Computed values

A (100) film of Rh2Ge (about 11 Å thick) was studied in optB86b-vdW, where its work function Φ equals 4.72 eV.
The (110) surface of TiTaNbMo6 [Fmm2, no. 42] (8.6 Å slab) was studied in HSE12s, where its work function Φ equals 4.07 eV.
The (100) surface of SrMgPt2Sn [I-4m2, no. 119] (8.7 Å slab) was studied in HSE06, where its work function Φ equals 3.60 eV.
Within r²SCAN+SOC, the (010) surface of Ta3W2Mo2 [P-1] (17.9 Å film) (remark: doubtful: a label or description may not fit the structure that was computed) is found to have a work function Φ of 4.39 eV.
Within r2SCAN, the (100) surface of ThP2S6 [P42/m] (13.9 Å film) is found to have a work function Φ of 5.62 eV.
The (100) surface of SrRh2As2 [P21/c, no. 14] (8.4 Å slab) was studied in PBEsol, where its work function Φ equals 4.05 eV.
A sheet of TaW2S4Se2 [Cm] (1 layer) was studied in LDA (remark: doubtful), where its work function Φ equals 5.69 eV.
Within r2SCAN, the (110) surface of Hf5Zn [P4/mmm, no. 123] (8.9 Å slab) is found to have a work function Φ of 4.07 eV.